DFT results

Crystal  Theory  Grain boundary specific resistivity [fΩ m²]
Mo Σ13(510) GB with interstitial S at site 1 and substitutional S at the small-volume site  LDA (SIESTA, on a learned potential's structure, single-ζ)  1.250
Σ7(123) GB in Ir  r2SCAN (our DFT code, on a learned potential's structure, transmission mesh ang: 180)  0.69
(10-11) GB in Ru with Cl substituting for Ru at the site of small Voronoi volume  LDA (CP2K, on a learned potential's structure)  0.6866
coincidence site lattice grain boundary in copper (Σ = 17, (223) boundary plane)  r2SCAN (CP2K, on a learned potential's structure)  0.1704
a Σ13(510) grain boundary in W with C in hole 1 and P for its roomy atom  r2SCAN (our DFT code, on a learned potential's structure)  1.003
a Σ5(210) grain boundary in Rh with F in hole 1 and F in hole 2  r2SCAN (CP2K, on a learned potential's structure)  1.159
W Σ5(310) GB with interstitial B (site 1) in a 3× supercell  LDA (SIESTA, on a learned potential's structure, single-ζ)  1.080
intergranular boundary parallel to (11-24) in Ru  LDA (CP2K, unrelaxed, minimal basis)  0.4779
Σ5(310) grain boundary in Mo with O at interstitial site 1, C at interstitial site 3 and substitutional C at the tight site  LDA (CP2K, unrelaxed, minimal basis)  0.898
Σ3(111) twin boundary in Mo with O occupying interstitial position 1  r2SCAN (our DFT code, on a learned potential's structure)  0.9059
Cu Σ11(332) GB + S_Cu at the loose site  LDA (CP2K, unrelaxed, minimal basis)  0.43
a Σ11(113) grain boundary in Cu with C in hole 1 and C for its roomy atom and S for its tight atom, in a 5-fold cell  LDA (SIESTA, on a learned potential's structure, single-ζ, transmission mesh ang: 180)  0.6816